bare Cu(111) surface, reaction Ta(NtBu)(NMe2)3 → Ta(NtBu)(NMe2)2* + NMe2* (Ta(NtBu)(NMe2)3 = (tert-butylimido)tris(dimethylamido)tantalum) at a full inhibitor layer of butanethiol (bound by BuSH → C4H9S* + ½ H2; 6.1 per nm²), 1.48 nm² surface unit cell, gas-phase pressure of 10 Pa / transition-state theory on r2SCAN+rVV10 (remark: not checked against measurements; a higher saddle may lie on the way; a product has no bond to the surface, and might desorb; a surface atom is drawn up, over an unknown barrier; from a constrained structure, not a true saddle; includes a rearrangement of the surface; the product can fall back, so it assumes a further step that takes 1 s; with estimated vibrations) / log10 of the net rate per site in s⁻¹ at 150 °C, ignoring competing reactions: -37.5 / log10 of the net rate per site in s⁻¹ at 250 °C, ignoring competing reactions: -33.4 / log10 of the net rate per site in s⁻¹ at 350 °C, ignoring competing reactions: -30.6
HfO2 (amorphous, bare surface), reaction Hf(NMe2)4 → Hf(NMe2)3* + NMe2* (Hf(NMe2)4 = tetrakis(dimethylamido)hafnium) at a full inhibitor layer of butanethiol (bound by BuSH → C4H9S* + H*; 0.8 per nm²), 1.19 nm² surface unit cell, gas-phase pressure of 10 Pa / transition-state theory on ωB97M-V//r2SCAN+rVV10 (remark: not checked against measurements; an unconfirmed saddle; one patch of a glass that a learned potential made; the product can fall back, so it assumes a further step that takes 1 s; with estimated vibrations) / log10 of the net rate per site in s⁻¹ at 150 °C, ignoring competing reactions: -11.8 / log10 of the net rate per site in s⁻¹ at 250 °C, ignoring competing reactions: -9.5 / log10 of the net rate per site in s⁻¹ at 350 °C, ignoring competing reactions: -7.9